DFT results

| Compound | Symmetry | System | Method | Remark | Result |
|---|---|---|---|---|---|
| VN | P-6m2 | Cu migration by the vacancy mechanism, on N's site, paired with a vacancy of N | RPBE on r2SCAN geometries | not checked against measurements | solute–vacancy binding enthalpy at 0 K (positive when the pair is bound) 0.46 eV |
| bare Cu(111) | - | reaction Hf(NMe2)4 → C8H23HfN4* + H* (by C-H scission; Hf(NMe2)4 = tetrakis(dimethylamido)hafnium) at a full inhibitor layer of methanethiol (bound by MeSH → CH3S* + ½ H2; 6.1 per nm²), 1.48 nm² cell, gas at 10 Pa | transition-state theory on optB88-vdW//r2SCAN+rVV10 | not checked against measurements; an unconfirmed saddle; the inhibitors move aside, over an unknown barrier; with estimated vibrations | Arrhenius E_a of the reaction from the adsorbed state at 250 °C 1.90 eV; log10[k(250 °C)/s⁻¹] for the adsorbed precursor state reacting -8.4; log10 of the reactive sticking coefficient at 250 °C -20.1 |
| an N dangling bond (backed by three Ga) near the interface of Si3N4 on the polar faces of GaN | - | 0.9 Å into the GaN from interface 2, the N face, (000-1), of GaN against Si3N4, total charge 0, reaction: N• + H2 → N-H + H | r2SCAN+rVV10 | one path at one site in one model; the released atom ends up bonded, not free; the start is hardly a minimum; not checked against measurements | initial-state energy relative to the isolated neutral dangling bond and gas-phase H2 0.67 eV |
| amorphous phase of In-Ga-Zn-O with 1:3:2 cation stoichiometry | - | metal with a share of the trapped electrons at interstitial H (charge -1; with two electrons trapped on metals) | HSE06 ΔSCF on r2SCAN geometries | not checked against measurements; a learned potential made the glass; without the cell's charged background, about 0.2 eV higher per unit of positive charge; some sites include a lasting rearrangement of the glass; most sites are probably less stable than at charge +1 | mean Ga 2p core-level binding-energy shift over 15 Ga sites (relative to the Ga mean in the defect-free film) -0.52 eV; minimum Ga 2p core-level binding-energy shift over 15 Ga sites (relative to the Ga mean in the defect-free film) -1.04 eV; Ga 2p BE shift vs. the defect-free film's Ga mean (highest of 15 sites occupied by Ga) 0.04 eV; mean Zn 2p core-level binding-energy shift over 4 Zn sites (relative to the Zn mean in the defect-free film) -0.07 eV; minimum Zn 2p core-level binding-energy shift over 4 Zn sites (relative to the Zn mean in the defect-free film) -0.48 eV; Zn 2p BE shift vs. the defect-free film's Zn mean (highest of 4 sites occupied by Zn) 0.11 eV |
| gas-phase dissociative ionization e⁻ + SiH2Ph → SiHPh + H⁺ + 2 e⁻ | - | - | PBE0-D3(BJ)//ωB97X-D3(BJ) | not checked against measurements | E_th (thermochemical, 0 K) 16.51 eV |
| GaAs | F-43m | Ca solute atom at an Ga lattice site, coherent TB on (111),, rotational twin, -1 charge state, energy zero at its bulk site on the lower-energy side of the polar interface | r2SCAN (VASP) | not checked against measurements; uncertain by about 0.005 eV from the potential step across the fault | relative energy of the site in a hexagonally stacked layer 1.2 Å from the fault centre towards the anion-terminated face -0.073 eV; E_seg (cubic stacking, 2.0 Å from the fault midplane toward the cation face) -0.112 eV; segregation energy E_seg (negative if favorable) in locally cubic stacking, 4.5 Å from the fault center on the anion-face side 0.006 eV; E_seg (cubic stacking, 5.3 Å from the fault midplane toward the cation face) 0.002 eV |
| ferroelectric orthorhombic HfO2 | - | complex formed by a H interstitial defect and a H interstitial defect (H_i–H_i), minimum-energy configuration at every charge state | DD-r2SCAN | not checked against measurements | algebraically smallest eigenvalue of P_ij, the elastic dipole tensor, in the -2 charge state with E_F at the valence-band edge (positive if the crystal expands) -0.7 eV; P_2 (principal elastic dipole components ordered P_1 ≤ P_2 ≤ P_3, positive = expansive), q = -2, E_F = E_VBM 11.3 eV; maximum eigenvalue of the elastic dipole tensor P_ij for q = -2 and E_F = E_VBM (positive = expansive) 19.7 eV |
| a shorted capacitor of polar (Pca21) HfO2 (111) between W-ended WN(0001) electrodes | - | 6 cation planes thick, NiAs-type WN strained to fit the film, abrupt single-domain model, polarization counted from cubic fluorite | TASK on r2SCAN+rVV10 geometries | not checked against measurements; the electrode is strained by up to 5.0% | electric field in the film perpendicular to the interfaces (positive in the polarisation direction) 5.2 MV/cm |
| bare ruthenium(0001) | - | reaction Hf(NMe2)4 → Hf(NMe2)3* + NMe2* (Hf(NMe2)4 = tetrakis(dimethylamido)hafnium) at a full inhibitor layer of ethanol (bound by EtOH → C2H5O* + ½ H2; 5.7 per nm²), less one molecule per cell,, 1.57 nm² surface unit cell, gas-phase pressure of 10 Pa | transition-state theory on rev-vdW-DF2//r2SCAN+rVV10 | not checked against measurements; a product has no bond to the surface, and might desorb; an unconfirmed saddle; the inhibitors move aside, over an unknown barrier; the product can fall back, so it assumes a further step that takes 1 s; with estimated vibrations | lg(r_net / s⁻¹) per site, competing pathways excluded, T = 150 °C -17.5; lg(r_net / s⁻¹) per site, competing pathways excluded, T = 250 °C -15.4; lg(r_net / s⁻¹) per site, competing pathways excluded, T = 350 °C -15.1 |
| aqueous conversion of [BiF(OH)(H2O)3]⁺ (distorted square pyramidal, singlet) to [BiF(OH)(H2O)4]⁺ (pentagonal pyramidal, singlet) | - | atom balance closed with H2O(liq) | PBE0-D3(BJ)/SMD//B3LYP-D4 with no outer waters | not checked against measurements | ΔG°(25 °C) 7.2 kJ mol⁻¹ |
| gaseous P(OEt)3 | - | name: triethoxyphosphine | ωB97X-D3(BJ) | - | Hirshfeld charge q(P) 0.28 e; least positive Hirshfeld charge on one ethoxo ligand -0.10 e; most positive Hirshfeld charge on one ethoxo ligand -0.09 e |
| gaseous Pt(N(CH3)2)(MeCp)(CH3)2 | - | - | ωB97X-D3(BJ) | - | dipole moment 2.86 D |
| isolated neutral Nb–Pd atom pair | - | lowest of the calculated electronic states | scalar-relativistic r2SCAN | - | energy of the second-lowest electron configuration found relative to the lowest at r = 0.9 Å 0.68 eV; energy of the second-lowest electron configuration found relative to the lowest at r = 1 Å 0.16 eV; energy of the second-lowest electron configuration found relative to the lowest at r = 1.1 Å 0.03 eV; energy of the second-lowest electron configuration found relative to the lowest at r = 1.2 Å 0.03 eV; energy of the second-lowest electron configuration found relative to the lowest at r = 1.3 Å 0.26 eV; energy of the second-lowest electron configuration found relative to the lowest at r = 1.4 Å 0.47 eV |
| C1 (CaF2-type) NiSi2 with Cl substituted on Ni sites at the Σ11 (113)[1-10] symmetric tilt grain boundary | - | area per solute atom of 0.72 nm² | r2SCAN | not checked against measurements | effect of solute on work of separation, per solute atom, Rice-Wang (positive = cohesion-enhancing, negative = embrittling), without solute rearrangement to other surface sites -3.23 eV; change in the Griffith work of interfacial separation due to the solute (solute left at the site where cleavage finds it) -0.72 J m-2; free surface segregation energy E_seg (bulk NiSi2 substitutional reference, solute not moved from its as-cleaved site, exothermic negative) -5.84 eV |
| dissociation of adsorbed CHCHCHCCHCO into adsorbed CCHCHCCHCO and H on Ir(111) | - | - | r2SCAN+rVV10//rev-vdW-DF2 | not checked against measurements | surface reaction energy ΔE, each adsorbate in its own cell 0.11 eV |
| zinc-blende BN | - | Na substituting for B (Na_B), charge -2, defect conc. 1E20 cm-3, w/o free-carrier scattering | r2SCAN + T-matrix and Boltzmann transport | this method missed its lab check on dopants that give free carriers; the defect's scattering is probably a little low | lattice thermal conductivity κ_L at 200 K 583 W m-1 K-1; lattice thermal conductivity κ_L at 400 K 287 W m-1 K-1; lattice thermal conductivity κ_L at 600 K 239 W m-1 K-1 |
| La-alloyed layered hexagonal AlN (buckling fixed at zero) with an overall La cation fraction of 16.7% and layer-by-layer dopant filling of contiguous basal planes | - | supercell of Al40La8N48, σ_ij = 0 for all components | r2SCAN+rVV10 | not checked against measurements | lattice parameter a 3.461 Å; cell length c 4.546 Å |
| amorphous In-Ga-Zn oxide (In:Ga:Zn = 1:3:6) | - | Ga atom (neighbours O at 1.84, 1.86 and 1.90 Å; H at 1.53 Å; nearest metal Zn at 2.99 Å; 1.53 Å from the defect) at an O vacancy holding two H (charge 0; as two H on metals; the missing O was bonded to 1 In, 1 Ga and 1 Zn; nearest metals Ga at 2.2 Å, Zn at 2.2 Å, In at 2.3 Å, Zn at 3.3 Å and Zn at 3.5 Å) | LAK ΔSCF on r2SCAN geometries | not checked against measurements; a learned potential made the glass | XPS chemical shift ΔE_b of the Ga 2p level relative to its mean in the defect-free film -0.25 eV |
| amorphous SiO2 surface with an OH density of 4.1 nm⁻² | - | reaction O-H* + BCl3 → O-BCl2* + HCl, 1.45 nm² surface unit cell | ωB97M-V//r2SCAN+rVV10 | not checked against measurements; one patch of a glass that a learned potential made; the slab has a lower form | reaction energy from the separated reactants to the adsorbed products -0.85 eV; ΔE, separated reactants → separated products -0.54 eV; product desorption energy 0.32 eV |
| gaseous RuO2H2 | - | name: dihydridodioxoruthenium | CCSD(T)//ωB97X-D3(BJ) | not checked against measurements | IP_vert 10.99 eV; AIE (cation rearranges) 10.13 eV; electron affinity (vertical) 1.28 eV; adiabatic electron affinity (EA_a) 1.90 eV; E(neutral) − E(anion) at the anion's equilibrium geometry 2.03 eV |
| SiCl2N(CH3)2* → SiClN(CH3)2* + Cl* on Ni/Si-terminated NiSi(111) | - | - | r2SCAN+rVV10//rev-vdW-DF2 | not checked against measurements; the surface itself rearranges | surface reaction energy ΔE, each adsorbate in its own cell -0.66 eV |
| IrClBr⁺ + Br + 2e⁻ channel in electron ionization of gaseous IrClBr2 | - | - | B2GP-PLYP-D3(BJ)//ωB97X-D3(BJ) | not checked against measurements; a ground state's spin is unsure | E_th (thermochemical, 0 K) 11.82 eV |
| the reaction CO* → C* + O* on Co/Si-terminated CoSi2(110) | - | - | rev-vdW-DF2 | not checked against measurements | surface reaction energy ΔE, each adsorbate in its own cell -0.12 eV |
| RuAl | Pm-3m | V_Ru–C complex, C with 2 Al and 3 Ru neighbors | RPBE on rescaled r2SCAN geometries | not checked against measurements; a site further from the vacancy may bind it more | binding energy of interstitial carbon to the vacancy excluding ZPE (positive for attraction) 0.02 eV; zero-point-corrected vacancy binding energy E_bind of interstitial C (ZPE from r2SCAN, positive when binding is favorable) 0.02 eV |
| monoclinic ZrO2 | P21/c | Mg on Zr's site, charge -2, no free-carrier scattering, 1e20 defects/cm³, averaged over directions | r2SCAN + T-matrix and Boltzmann transport | this method missed its lab check on dopants that give free carriers; the defect's scattering is probably a little low; the host's anharmonic force constants fit less well than usual | 300 K lattice thermal conductivity with phonon MFPs boundary-limited to 20 nm 4.68 W m-1 K-1; 300 K lattice thermal conductivity with phonon MFPs boundary-limited to 100 nm 6.61 W m-1 K-1; 300 K lattice thermal conductivity with phonon MFPs boundary-limited to 1000 nm 8.53 W m-1 K-1 |
| calcium-doped Hf0.5Zr0.5O2 in the polar Pca2_1 phase, Ca on 3.12% of cation sites with compensating V_O on 1.56% of O sites | - | biaxially strained (-1%) (111) film, single Zr16Hf15CaO63 SQS, coherent polarization reversal through the tetragonal structure | r2SCAN | not checked against measurements | barrier height for polarization switching 59.4 meV per formula unit; energy offset of the reversed-polarization state from the starting state, without dopant migration 20.5 meV per formula unit; P_s = ΔP/2 along the c axis 49.1 μC/cm2 |
| tetragonal Hf0.5Zr0.5O2 in P42/nmc with Gd at 6.25% and Ga at 6.25% of the cation sites and O vacancies at 3.12% of the O sites for charge neutrality | - | fully relaxed, single Hf14Zr14Gd2Ga2O62 SQS | r2SCAN+rVV10 | this method missed its lab check | orientationally averaged static dielectric constant, clamped cell 30.5; smallest principal static relative permittivity, strain-clamped 27.6; ε_2^S (static, ε_1^S ≤ ε_2^S ≤ ε_3^S, principal values) 28.5; highest principal static k value at fixed strain 35.3 |
| ScAl7N8 | Cm | Ti interstitial defect (Ti_i), atomically ordered alloy | G₀W₀@r2SCAN + r2SCAN relaxation energies | a lower state may be missing; less sure for a partly filled d or f shell; a charge may not be stable; the host's gap may be too narrow; not converged with the cell's size; not checked against measurements | ε(3-/1-) − E_v 5.59 eV |
| amorphous phase of In-Ga-Zn-O with 2:1:2 cation stoichiometry | - | O atom (of a hydroxyl; neighbours Zn at 1.92 Å (which has 4 O), In at 2.18 Å (5 O); H at 0.990 Å; 0.99 Å from the defect) at interstitial H (charge +1; as a hydroxyl; nearest metals Zn at 2.4 Å, In at 2.5 Å, Ga at 2.5 Å, Ga at 2.5 Å and Zn at 2.6 Å), 1 eV broadening, energies calibrated against the measured ZnO peak | r2SCAN with a full core hole | such values missed their lab check; a learned potential made the glass | O K-edge absorption onset at a cross section of 0.25 Mb 533.72 eV; centre of gravity of the oxygen K-edge X-ray absorption spectrum over 528–548 eV 539.18 eV; energy of the sole O K-edge XANES peak 538.1 eV |
| SrPtSi | P213 | after r2SCAN structural relaxation | HSE06 | - | ballistic-limit conductance per cross-sectional area, current crossing the (001) plane 0.171 ×10¹⁵ S/m²; ballistic-limit conductance per cross-sectional area, current crossing the (110) plane 0.183 ×10¹⁵ S/m²; ballistic-limit conductance per cross-sectional area, current crossing the (111) plane 0.190 ×10¹⁵ S/m² |
| the aqueous cleavage of the Ga-N bond of Ga(OH)2(H2O)-NHGa(OH)2(H2O) (a cluster model of GaN) by HBr | - | 3 further explicit waters, etchant at 1 mol/L, its parts already together, a path on which the metal first binds the new group | B3LYP-D4/C-PCM | this method missed its lab check; the metal has fewer neighbors than in many solids, so may react far more easily than its film; the metal may hold too few waters; ωB97M-V's barriers on metals are below measured ones; forms with a further bridge, which can be much lower, were left out | free energy difference at 25 °C between the two points that fix the ωB97M-V barrier (upper minus lower) 69.4 kJ mol⁻¹ |
| dissociative attachment process e + TaF4(OH) → F⁻ + TaF3(OH) in the gas phase | - | - | PBE0-D3(BJ)//ωB97X-D3(BJ) | not checked against measurements | E_th (thermochemical, 0 K) 2.68 eV |